DFT results

r²SCAN gives Cd31WSe32 in Pm-3m (remark: the magnetic order is undecided) a largest atomic moment of 1.88 μB, a magnetisation of 0.00 T, a size of the spin polarisation at Fermi level of 0.00 % and a lead of parallel spins over the best other order of -4 meV per magnetic atom. r²SCAN gives Ag3SbS4(101) in I-42m (remark: perhaps lowered by a distortion) a surface energy of 0.26 J/m2.